Simulation summary

Formula & Space group & Functional & Calculated band gap [eV] \\
\hline
Cu2SiSe3 & Cmc21 & DD-r2SCANH & 1.6 \\